DFT results

At the transition-state theory on HSE06-D3(BJ)//r2SCAN+rVV10 (no better than guessing on published processes) level, the initial uptake of HfCl4 with no inhibitor on model Cu native oxide (Cu2O(100), [μ-OH] = 5.6 nm⁻²) vs. a-SiO2 ([OH] = 4.1 nm⁻²) (precursor supplied at 10 Pa) (remark: r2SCAN+rVV10 missed its lab check on sticking probabilities; first steps on ideal surfaces, not a film's selectivity; one patch of a glass that a learned potential made; the slab has a lower form; this approach missed its lab check on selectivity) shows a log10 of the uptake rate on oxidised Cu over that on SiO2 (150 °C) of 0.0, a log10 of the uptake rate on oxidised Cu over that on SiO2 (250 °C) of 0.0 and a log10 of the uptake rate on oxidised Cu over that on SiO2 (350 °C) of 0.0.